* In$_{4}$GaAlN$_{6}$ in Cm, No. 8: DFT-PBEsol bulk modulus 154 GPa
* InGa$_{2}$Al$_{2}$As$_{5}$ in R3m, No. 160: PET-OMat-S+D3(BJ) (machine-learned potential) bulk modulus 65 GPa